Compound  Case  Functional  Remark  net areal density of Ir atoms added per cycle at 100 °C [atoms/nm²]
Ir growth on Ir(111) by thermal ALD with alternating pulses of Ir(C₂H₄)₂(acac) and SiH₄  doses: 10 Pa for 2 s then 100 Pa for 10 s, with 5 s purges, acac: acetylacetonate  a mean-field microkinetic model on rev-vdW-DF2 (worse than guessing on published processes)  this model missed its lab check; the model has no sink for the precursor's carbon, so any that stays limits growth; no growth of Ir, with solid Si favoured; that may be false, as this functional puts deposition too far uphill; not yet steady  0.00